Calculations on Ag 6-atom cluster on α-cristobalite SiO2(101) with 4.9 F per square nanometre (lowest-energy flat-lying configuration) with r2SCAN+rVV10 yield a closest Ag···Ag contact within the cluster of 2.64 Å, a shortest adsorbate–F(surface) distance of 2.73 Å, a net Bader charge of the cluster of 0.16 e, a Hirshfeld net spin population N↑ − N↓ of the cluster of 0.0 Bohr magnetons and a cluster–support adhesion energy, E_adh (gas-phase cluster fixed in the adsorbed geometry as reference, positive for binding) of 0.83 eV. Calculations on a 6-atom Ag cluster on bare θ-TaN(0001), ending in Ta (lowest flat-lying form) with DFT (PBEsol) yield a closest Ag···Ag contact within the cluster of 2.90 Å, a shortest adsorbate–Ta(surface) distance of 2.76 Å, a net Bader charge of the cluster of -2.16 e, a Hirshfeld net spin population N↑ − N↓ of the cluster of 0.0 Bohr magnetons and a cluster–support adhesion energy, E_adh (gas-phase cluster fixed in the adsorbed geometry as reference, positive for binding) of 11.86 eV. Calculations on cluster of 4 Ag atoms on Al(111) (lowest-energy flat-lying configuration) with r2SCAN+rVV10 yield a closest Ag···Ag contact within the cluster of 2.82 Å, a shortest adsorbate–Al(surface) distance of 2.62 Å, a Hirshfeld net spin population N↑ − N↓ of the cluster of 0.0 Bohr magnetons and a cluster–support adhesion energy, E_adh (gas-phase cluster fixed in the adsorbed geometry as reference, positive for binding) of 6.01 eV. With r2SCAN+rVV10, we obtain for Ag5 adsorbed on clean wurtzite ZnO(10-10) (lowest-energy flat-lying configuration) a closest Ag···Ag contact within the cluster of 2.70 Å, a shortest adsorbate–O(surface) distance of 2.28 Å, a net Bader charge of the cluster of 0.76 e, a Hirshfeld net spin population N↑ − N↓ of the cluster of 0.0 Bohr magnetons and a cluster–support adhesion energy, E_adh (gas-phase cluster fixed in the adsorbed geometry as reference, positive for binding) of 4.50 eV. Calculations on an adsorbed silver cluster of 6 atoms on the clean W-terminated WC(0001) surface (lowest-energy non-flat-lying structure) with r2SCAN+rVV10 yield a closest Ag···Ag contact within the cluster of 2.65 Å, a shortest adsorbate–W(surface) distance of 2.75 Å, a net Bader charge of the cluster of -1.16 e, a Hirshfeld net spin population N↑ − N↓ of the cluster of 0.0 Bohr magnetons and a cluster–support adhesion energy, E_adh (gas-phase cluster fixed in the adsorbed geometry as reference, positive for binding) of 10.17 eV. Calculations on Ag_3 cluster on graphene (lowest-energy non-flat-lying structure) with r2SCAN+rVV10 yield a closest Ag···Ag contact within the cluster of 2.62 Å, a shortest adsorbate–C(surface) distance of 2.46 Å, a net Bader charge of the cluster of 0.51 e, a Hirshfeld net spin population N↑ − N↓ of the cluster of 0.3 Bohr magnetons and a cluster–support adhesion energy, E_adh (gas-phase cluster fixed in the adsorbed geometry as reference, positive for binding) of 0.98 eV. With r2SCAN+rVV10, we obtain for cluster of 3 Ag atoms on Cu(111) (lowest-energy flat-lying configuration) a closest Ag···Ag contact within the cluster of 2.81 Å, a shortest adsorbate–Cu(surface) distance of 2.53 Å, a net Bader charge of the cluster of 0.01 e, a Hirshfeld net spin population N↑ − N↓ of the cluster of 0.0 Bohr magnetons and a cluster–support adhesion energy, E_adh (gas-phase cluster fixed in the adsorbed geometry as reference, positive for binding) of 5.76 eV. With r2SCAN+rVV10, we obtain for cluster of 3 Ag atoms on Ta(110) (lowest-energy flat-lying configuration) a closest Ag···Ag contact within the cluster of 2.91 Å, a shortest adsorbate–Ta(surface) distance of 2.76 Å, a net Bader charge of the cluster of -1.20 e, a Hirshfeld net spin population N↑ − N↓ of the cluster of 0.0 Bohr magnetons and a cluster–support adhesion energy, E_adh (gas-phase cluster fixed in the adsorbed geometry as reference, positive for binding) of 8.09 eV. With DFT (PBEsol), we obtain for an adsorbed silver cluster of 5 atoms on the clean Ti-terminated TiN(111) surface (lowest-energy non-flat-lying structure) (remark: the slab's magnetism may be an artefact) a closest Ag···Ag contact within the cluster of 2.76 Å, a shortest adsorbate–Ti(surface) distance of 2.67 Å, a net Bader charge of the cluster of -2.31 e, a Hirshfeld net spin population N↑ − N↓ of the cluster of 0.0 Bohr magnetons and a cluster–support adhesion energy, E_adh (gas-phase cluster fixed in the adsorbed geometry as reference, positive for binding) of 9.61 eV. Calculations on a supported Ag_3 cluster on bare α-Al2O3(0001) (lowest-energy non-flat-lying structure) with r2SCAN+rVV10 yield a closest Ag···Ag contact within the cluster of 2.61 Å, a shortest adsorbate–O(surface) distance of 2.32 Å, a net Bader charge of the cluster of 0.02 e, a Hirshfeld net spin population N↑ − N↓ of the cluster of 0.7 Bohr magnetons and a cluster–support adhesion energy, E_adh (gas-phase cluster fixed in the adsorbed geometry as reference, positive for binding) of 2.34 eV. Calculations on cluster of 6 Ag atoms on Ir(111) (lowest-energy non-flat-lying structure) with r2SCAN+rVV10 yield a closest Ag···Ag contact within the cluster of 2.68 Å, a shortest adsorbate–Ir(surface) distance of 2.69 Å, a net Bader charge of the cluster of 0.58 e, a Hirshfeld net spin population N↑ − N↓ of the cluster of 0.0 Bohr magnetons and a cluster–support adhesion energy, E_adh (gas-phase cluster fixed in the adsorbed geometry as reference, positive for binding) of 9.28 eV. Calculations on an adsorbed silver cluster of 6 atoms on clean monoclinic HfO2(-111) (lowest-energy non-flat-lying structure) with r2SCAN+rVV10 yield a closest Ag···Ag contact within the cluster of 2.62 Å, a shortest adsorbate–O(surface) distance of 2.24 Å, a net Bader charge of the cluster of 0.11 e, a Hirshfeld net spin population N↑ − N↓ of the cluster of 0.0 Bohr magnetons and a cluster–support adhesion energy, E_adh (gas-phase cluster fixed in the adsorbed geometry as reference, positive for binding) of 3.37 eV.